HSE06 gives NiCu2Al2 in Cm, monoclinic a theoretical band gap of 0.00 eV.
r2SCAN+D3(BJ) gives the (10-11) surface of geikielite (MgTiO3) in R-3 (4.2 Å film) a theoretical band gap of 3.86 eV. When bulk MgTiO3 (geikielite, R-3) is measured, the band gap is 3.7 eV.